Computed values

r²SCAN gives Mg4B2S6O25 in No. 147 (T = 600 K) a frequency below which heat is carried in 100 nm grains (50%) of 62 cm-1 and a frequency below which heat is carried in 100 nm grains (90%) of 263 cm-1.

r2SCAN+rVV10 predicts that CsTbSiS4 in P212121 (at 600 K) has a frequency below which heat is carried in 100 nm grains (50%) of 42 cm-1 and a frequency below which heat is carried in 100 nm grains (90%) of 162 cm-1.

r²SCAN predicts that CeAgGe in No. 186 (T = 300 K) has a frequency below which heat is carried in 100 nm grains (50%) of 55 cm-1 and a frequency below which heat is carried in 100 nm grains (90%) of 108 cm-1.

r2SCAN+rVV10 predicts that WMo3Se2S6 in No. 187 (T = 600 K) has a frequency below which heat is carried in 100 nm grains (50%) of 113 cm-1 and a frequency below which heat is carried in 100 nm grains (90%) of 168 cm-1.

r2SCAN+rVV10 gives AlSe in P63mc (at 600 K) a frequency below which heat is carried in 100 nm grains (50%) of 79 cm-1 and a frequency below which heat is carried in 100 nm grains (90%) of 119 cm-1.

r2SCAN+rVV10 gives RbSmSe2 in No. 166 (T = 300 K) a frequency below which heat is carried in 100 nm grains (50%) of 59 cm-1 and a frequency below which heat is carried in 100 nm grains (90%) of 135 cm-1.

r²SCAN gives SrPd3O6 in No. 65 (T = 600 K) a frequency below which heat is carried in 100 nm grains (50%) of 113 cm-1 and a frequency below which heat is carried in 100 nm grains (90%) of 368 cm-1.

r²SCAN predicts that BiMgRuO6 in No. 163 (T = 600 K) has a frequency below which heat is carried in 100 nm grains (50%) of 81 cm-1 and a frequency below which heat is carried in 100 nm grains (90%) of 238 cm-1.

r²SCAN predicts that Hf3Ni3As4 in I-43d (at 600 K) has a frequency below which heat is carried in 100 nm grains (50%) of 47 cm-1 and a frequency below which heat is carried in 100 nm grains (90%) of 158 cm-1.

r²SCAN gives LiSrP in P63/mmc (at 600 K) a frequency below which heat is carried in 100 nm grains (50%) of 76 cm-1 and a frequency below which heat is carried in 100 nm grains (90%) of 202 cm-1.

r2SCAN+U gives Ba2YFeO6 in No. 225 (T = 300 K) a frequency below which heat is carried in 100 nm grains (50%) of 115 cm-1 and a frequency below which heat is carried in 100 nm grains (90%) of 254 cm-1.

r²SCAN gives CuMnIn4S8 in R3m (at 300 K) a frequency below which heat is carried in 100 nm grains (50%) of 47 cm-1 and a frequency below which heat is carried in 100 nm grains (90%) of 121 cm-1.